DFT results

r²SCAN run on Na2LuWO8P [Ibca, #73] finished: effective hole mass parallel to a = 4.6 mₑ, m_h* along b = 15 mₑ, m_h* (∥ c) = 47 mₑ
r²SCAN run on IrK2H2F8 [P21/c, #14] finished: m_h* (∥ c) = 30 mₑ, m_h* along b = 34 mₑ
r²SCAN run on IrRh2Rb3Se6 [C2/m, #12] finished: m_h* along b = 0.86 mₑ, effective hole mass parallel to a = 0.87 mₑ, m_h* (⊥ ab plane) = 2.0 mₑ
r²SCAN run on Y2CrS4 [Pca21] finished: m_h* along b = 1.4 mₑ, effective hole mass parallel to a = 4.7 mₑ, m_h* (∥ c) = 5.1 mₑ